epsilon-silver vanadium oxide
functional: DFT (PBE)
shortest center-to-vertex distance in the Ag coordination polyhedron: 2.310 Å
longest Ag bond length in the first coordination shell: 2.423 Å

NaAg4Br5 (C2/m)
functional: DFT (PBE)
shortest center-to-vertex distance in the Ag coordination polyhedron: 2.890 Å
longest Ag bond length in the first coordination shell: 2.943 Å

AgAsO₂ (C2, no. 5)
functional: DFT (PBEsol)
shortest center-to-vertex distance in the Ag coordination polyhedron: 2.287 Å
longest Ag bond length in the first coordination shell: 2.586 Å

AgAl (Pm, no. 6)
functional: r2SCAN meta-GGA
shortest center-to-vertex distance in the Ag coordination polyhedron: 2.719 Å
longest Ag bond length in the first coordination shell: 2.945 Å

LiAg3Ir2O6 (C2/m)
functional: DFT (PBE)
shortest center-to-vertex distance in the Ag coordination polyhedron: 2.129 Å
longest Ag bond length in the first coordination shell: 2.129 Å

Ag₂CuSn (P2₁/m, no. 11)
functional: DFT (PBEsol)
shortest center-to-vertex distance in the Ag coordination polyhedron: 2.710 Å
longest Ag bond length in the first coordination shell: 3.196 Å

Ag₃AuCu₂Sn₂ (Pm, no. 6)
functional: DFT (PBEsol)
shortest center-to-vertex distance in the Ag coordination polyhedron: 2.695 Å
longest Ag bond length in the first coordination shell: 3.149 Å

AuAgTe₄ (P2/c, no. 13)
functional: DFT (PBEsol)
shortest center-to-vertex distance in the Ag coordination polyhedron: 2.735 Å
longest Ag bond length in the first coordination shell: 3.102 Å

Ag₂Cu₃Al₅ (C2/m, no. 12)
functional: DFT (PBEsol)
shortest center-to-vertex distance in the Ag coordination polyhedron: 2.686 Å
longest Ag bond length in the first coordination shell: 2.783 Å

AgCu₂Al₃ (P2/m, no. 10)
functional: r2SCAN meta-GGA
shortest center-to-vertex distance in the Ag coordination polyhedron: 2.652 Å
longest Ag bond length in the first coordination shell: 2.836 Å

LiAg₇O₄ (C2/m, no. 12)
functional: DFT (PBEsol)
shortest center-to-vertex distance in the Ag coordination polyhedron: 2.034 Å
longest Ag bond length in the first coordination shell: 2.050 Å

AgCu₅Sn₂ (Pm, no. 6)
functional: DFT (PBEsol)
shortest center-to-vertex distance in the Ag coordination polyhedron: 2.663 Å
longest Ag bond length in the first coordination shell: 2.930 Å

Mo₂Ni₃Ag₃ (Pm, no. 6)
functional: DFT (PBEsol)
shortest center-to-vertex distance in the Ag coordination polyhedron: 2.610 Å
longest Ag bond length in the first coordination shell: 2.930 Å

Ag2Cu3NiSn2 (Pm)
functional: DFT (PBEsol)
shortest center-to-vertex distance in the Ag coordination polyhedron: 2.645 Å
longest Ag bond length in the first coordination shell: 3.152 Å

KAg3Se2 (C2/m)
functional: r2SCAN meta-GGA
shortest center-to-vertex distance in the Ag coordination polyhedron: 2.605 Å
longest Ag bond length in the first coordination shell: 3.198 Å